Computed values

r2SCAN+rVV10 predicts that the reaction O-H* + Y(MeCp)3 → O-Y(MeCp)2* + MeCpH (Y(MeCp)3 = tris(methylcyclopentadienyl)yttrium) at a full inhibitor layer of (dimethylamino)trimethylsilane (bound by SiMe3(NMe2) + H* → SiC3H9* + C2H7N; 2.8 per nm²) on amorphous SiO2 with 4.1 OH per nm² (1.45 nm² cell) (remark: a spectator ligand has slipped on or left its metal; one patch of a glass that a learned potential made; the slab has a lower form) has a reacting H···C separation at the transition state of 1.36 Å, a reacting Y···O separation at the transition state of 2.51 Å, a reacting O···H separation at the transition state of 1.32 Å, a shortest reacting Y–C bond distance in the transition-state structure, of 5 of 2.76 Å and a longest of the 5 reacting Y–C distances at the transition state of 2.86 Å. transition-state theory on r2SCAN+rVV10 predicts that the reaction C5HF6O2* + H2 → Hhfac + H* at a full inhibitor layer of hexafluoroacetylacetone (enol) (bound by Hhfac → C5HO2F6* + ½ H2; 2.8 per nm²) on bare TiN(100) (1.78 nm² cell, gas at 10 Pa) (remark: this method missed its lab check on layers' densities and losses; a higher saddle may lie on the way; an unconfirmed saddle; an upper limit; its electronic state is in doubt) has an Arrhenius activation energy for reaction from the adsorbed state (250 °C) of 1.62 eV, a log10 A (s⁻¹), reaction from the adsorbed state, 250 °C of 12.1, a log10 k<sub>fwd</sub> (k<sub>fwd</sub> in s⁻¹, adsorbed reactant) at 250 °C of -3.5 and a log10 of the reactive sticking coefficient at 250 °C of -22.9.